Simulation summary

| crystal | space group | case | method | remark | average change in yttrium 3d binding energy from its perfect-crystal value for 2 atoms 2.8 Å from the defect center (initial-state approximation) [eV] | initial-state ΔBE(Y 3d) vs. defect-free crystal (single atom at r = 3.1 Å from defect center) [eV] | initial-state ΔBE(Y 3d) vs. defect-free crystal (single atom at r = 3.5 Å from defect center) [eV] | initial-state ΔBE(Y 3d) vs. defect-free crystal (single atom at r = 3.7 Å from defect center) [eV] | average change in yttrium 3d binding energy from its perfect-crystal value for 2 atoms 4.4 Å from the defect center (initial-state approximation) [eV] |
|---|---|---|---|---|---|---|---|---|---|
| cubic Y2O3 | Ia-3 | vacancy of O next to a vacancy of Y, charge -3, on the Y site with 6 O at 2.28 Å | r2SCAN | such values missed their lab check, which had only other elements | -0.90 | -0.57 | -1.00 | -0.98 | -1.02 |